DFT results

crystal; space group; case; functional; remark; result
zirconium cobalt arsenide ZrCoAs; P4/nmm; -; PET-OMat-S (machine-learned potential); -; "elastic constant C11 115.0 GPa; elastic constant C12 130.6 GPa; elastic constant C13 76.37 GPa; elastic constant C33 236.8 GPa; elastic constant C44 21.91 GPa"
Rb2SnClBr5; I4mm; -; GGA-PBEsol; without LO-TO splitting; ω_max(Γ) 274 cm-1
zinc indium phosphide Zn2InP2; I4/mmm; -; DFT-LDA; without LO-TO splitting; ω_max(Γ) 281 cm-1
Mo4VN4; I4/m; -; HSE12s; -; calculated Eg 0.00 eV
chalcopyrite silver aluminum selenide; -; ε_[001] = -0.5%, uniaxial; MACE-MPA-0 (machine-learned potential); -; "E_strain 0.047 meV per atom; longitudinal stress in uniaxial tension (+) or compression (−) -0.120 GPa"
Ta11Cr; Cmmm; +1.6% biaxial strain in the (001) plane; GGA-PBEsol; -; calculated Eg 0.00 eV
Hf2CuAs4; P-4m2; -; PET-MAD-S 1.6 (machine-learned potential); -; cell volume per atom 18.3 Å³/atom
Mg-Sc-Li compound Mg2Sc2Li; I4/mmm; -; r2SCAN meta-GGA; doubtful: the average over energy may be far from the value at the Fermi level itself, and can even change the other way; electronic DOS in a window of about ±0.2 eV centered on the Fermi energy 0.877 states/eV per atom